Simulation summary

* a-In₂O₃, O atom (bonded to 3 In; 2.67 Å from the defect) at interstitial H (charge +1; as a hydroxyl; nearest metals In at 2.6 Å, In at 2.6 Å, In at 2.7 Å, In at 3.1 Å and In at 3.3 Å): HSE06 on r2SCAN geometries (remark: such values missed their lab check; a learned potential made the glass) ¹⁷O QCC (C_Q) 4.87 MHz
* molybdenum disilicide (MoSi₂) (space group I4/mmm), C11b phase, strained along the (100) normal, no lateral cell relaxation: GGA-PBEsol (remark: not checked against measurements; in r2SCAN an instability sets in before the peak) ideal strength under uniaxial strain (first maximum of the true stress) 43.0 GPa, engineering tensile strain at peak stress 21 %
* PdBaAs (space group P6̄m2), r2SCAN lattice parameters and atomic positions: HSE06 + Boltzmann transport with a constant mean free path (remark: the same calculation in r2SCAN missed its lab check; without dispersion, so weakly bound layers or chains may lie too far apart; so anisotropic that a polycrystal's value can lie far from the mean) apparent Hall density at T = 295 K based on the magnitude of the average R_H 0.702 ×10²² cm⁻³, μ_H/λ at 295 K (mean free path λ in nm) 4.53 cm²/(V s)
* amorphous 1:1:4 indium-gallium-zinc oxide, O atom (bonded to 3 Zn; 3.14 Å from the defect) at an O vacancy holding two H (charge 0; as two H on metals; the missing O was bonded to 4 Zn; nearest metals Zn at 1.9 Å, Zn at 2.0 Å, Zn at 2.1 Å, Zn at 2.1 Å and Zn at 3.7 Å): r²SCAN (remark: such values missed their lab check; a learned potential made the glass; includes a lasting rearrangement of the glass) ¹⁷O QCC (C_Q) 4.46 MHz, asymmetry η_Q of the quadrupole coupling tensor 0.39